DFT results

Within r2SCAN meta-GGA, iron on the aluminum site in zinc blende aluminum phosphide (F-43m, No. 216) (uncharged, 5 unpaired e⁻) is found to have a distance from Fe to P (the 4 nearest P) of 2.35 Å and a stretching force constant between Fe and P (the 4 nearest P) of 5.6 eV/Å².
The reaction O-Sb(OEt)2* + Te(SiMe3)2 → O-Sb(OEt)(Te(SiMe3))* + SiMe3(OEt) (ligand swap with a co-reactant; following O-H* + Sb(OEt)3 → O-Sb(OEt)2* + EtOH; the grafted Sb is bonded to one O of the surface) on alpha-cristobalite SiO2 (101) surface, single silanol coverage 4.9 /nm² (surface supercell of 1.63 nm²) was studied in ωB97M-V//r2SCAN+rVV10 (remark: not checked against measurements), where its activation barrier (from the adsorbed state) equals 0.95 eV, its transition-state energy (relative to the separated reactants) equals 0.10 eV and its reverse barrier (from the adsorbed products) equals 0.85 eV.